When a neutral Y vacancy (next to 1 Au and 2 Ge) in Y8AuGe5 (I-4) (28-atom cell, from the pure elements) is calculated with r2SCAN+SOC (remark: doubtful: it includes the strain energy of another functional's geometry), the ΔE_f is 2.8 eV. We ran optB88-vdW on a neutral Nb-on-Zr antisite (site 3 of 3) in Zr6NbMoC8 (C2/m) (48-atom cell, from the pure elements) (remark: doubtful: it includes the strain energy of another functional's geometry) and found that its ΔE_f is 0.8 eV. We ran HSE06 on a neutral Ru-on-Al antisite in Hf6RuAl2 (P-62m) (27-atom cell, from the pure elements) (remark: doubtful: it includes the strain energy of another functional's geometry) and found that its ΔE_f is 0.7 eV. We ran PET-MAD-S 1.6 (machine-learned potential) on a neutral Sb vacancy in Ag6InSb (P4/mmm) (32-atom cell, from the pure elements) and found that its ΔE_f is 0.9 eV. We ran HSE06 on a neutral hydrogen interstitial defect in Rh2 Ru1 Ta1 (P4/mmm) (32 atoms per supercell, pure elements as reference) (remark: doubtful: it includes the strain energy of another functional's geometry) and found that its ΔE_f is -0.5 eV. We ran HSE06 on a neutral hydrogen interstitial defect in Cr1 Nb5 (Cmmm) (supercell size: 24 atoms, chemical potential limit: Cr-rich) (remark: doubtful: it includes the strain energy of another functional's geometry) and found that its ΔE_f is -0.6 eV. When a neutral cadmium antisite on the mercury site (site 2 of 3) in Cd2 Hg3 S1 Te4 (Cm) (30 atoms per supercell, pure elements as reference) is calculated with LDA (remark: doubtful: it includes the strain energy of another functional's geometry), the ΔE_f is -0.4 eV. When a neutral nickel vacancy (site 1 of 3) in Ba6 Ni5 O15 (R32) (26 atoms per supercell, pure elements as reference) is calculated with PBEsol, the ΔE_f is 2.9 eV. We ran r²SCAN on a neutral Fe vacancy in HfFe4Al (F-43m) (24-atom cell, from the pure elements) (remark: doubtful) and found that its ΔE_f is 2.0 eV. We ran r2SCAN+D3(BJ) on a neutral Li interstitial in Cd3Hg2S4Te (Imm2) (30-atom cell, from the pure elements) and found that its ΔE_f is -0.7 eV. When a neutral nitrogen vacancy (next to 1 Mo, 2 Ti and 3 Zr) in Mo2 N6 Ti1 Zr3 (P-1) (36 atoms per supercell, pure elements as reference) is calculated with r²SCAN, the ΔE_f is 3.6 eV. When a neutral indium vacancy (site 2 of 5) in As2 Ga1 In5 Sb4 (Pm) (24 atoms per supercell, pure elements as reference) is calculated with BEEF-vdW (remark: doubtful: it includes the strain energy of another functional's geometry), the ΔE_f is -0.1 eV. We ran PBEsol on a neutral iridium vacancy in Cu1 Ir1 La1 (C2/m) (36 atoms per supercell, pure elements as reference) and found that its ΔE_f is 2.1 eV. When a neutral indium vacancy (site 4 of 6) in Ga2 In6 Se5 Te3 (P3m1) (48 atoms per supercell, pure elements as reference) is calculated with rVV10, the ΔE_f is 1.6 eV. When a neutral Ni-on-Zn antisite in Ni2ZnAl2 (P4/mbm) (30-atom cell, from the pure elements) is calculated with LAK (remark: doubtful: it includes the strain energy of another functional's geometry), the ΔE_f is -0.1 eV. When a neutral magnesium antisite on the lanthanum site in Al4 La2 Mg1 Zn3 (P-4m2) (30 atoms per supercell, pure elements as reference) is calculated with optPBE-vdW (remark: doubtful: it includes the strain energy of another functional's geometry), the ΔE_f is 2.7 eV. We ran rVV10 on a neutral sulfur self-interstitial in Mo1 S2 Se6 W3 (P-6m2) (36 atoms per supercell, pure elements as reference) and found that its ΔE_f is 1.3 eV. When a neutral aluminum antisite on the antimony site in Al1 In1 P1 Sb1 (P3m1) (36 atoms per supercell, pure elements as reference) is calculated with MS-B86bl (remark: doubtful: it includes the strain energy of another functional's geometry), the ΔE_f is 0.8 eV. When a neutral rhodium vacancy (site 2 of 5) in Rh5 W1 (Amm2) (supercell size: 36 atoms, chemical potential limit: W-rich) is calculated with PET-OMAD-S (machine-learned potential), the ΔE_f is 1.9 eV. When a neutral niobium vacancy (site 2 of 2) in Mg1 Nb2 O8 Zr1 (P2) (48 atoms per supercell, pure elements as reference) is calculated with SevenNet-0 (machine-learned potential), the ΔE_f is 16.2 eV. We ran r2SCAN+SOC on a neutral In-on-Sn antisite (site 2 of 3) in Sr2InRh3Sn4 (P-4m2) (30-atom cell, from the pure elements) (remark: doubtful: it includes the strain energy of another functional's geometry) and found that its ΔE_f is 0.2 eV. When a neutral selenium vacancy (site 4 of 5) in Se5 Ti3 (P-1) (supercell size: 32 atoms, chemical potential limit: Ti-rich) is calculated with LDA (remark: doubtful: it includes the strain energy of another functional's geometry), the ΔE_f is 1.4 eV. We ran PBEsol on a neutral N interstitial in Nb2RuPd5 (Pbam) (32-atom cell, from the pure elements) and found that its ΔE_f is 0.7 eV. When a neutral tellurium vacancy (site 3 of 3) in S2 Se1 Te3 Zn6 (Cm) (36 atoms per supercell, pure elements as reference) is calculated with optB86b-vdW (remark: doubtful: it includes the strain energy of another functional's geometry), the ΔE_f is 2.5 eV.